PBE run on Nb₂CuKO₆ (R32, #155), neutral potassium-site vacancy, 40 atoms per supercell finished: mean outward relaxation of the nearest neighbours around the defect = -0.089 Å, max. displacement of host atoms = 0.186 Å
PBE run on GeSi3 (P3m1), neutral Ge-on-Si antisite (site 6 of 9), 36-atom cell finished: mean outward relaxation of the nearest neighbours around the defect = 0.044 Å, max. displacement of host atoms = 0.049 Å
PBE+D3(BJ) run on W₃TaSe₈ (P6̄m2, #187), neutral selenium-site vacancy (site 2 of 4), 36 atoms per supercell finished: mean outward relaxation of the nearest neighbours around the defect = -0.072 Å, max. displacement of host atoms = 0.081 Å
PBEsol run on Rb2Ca2AsSb (P4mm), neutral Ca vacancy, under +1.5% of biaxial strain in the (001) plane, 24-atom cell finished: mean outward relaxation of the nearest neighbours around the defect = 0.122 Å, max. displacement of host atoms = 0.579 Å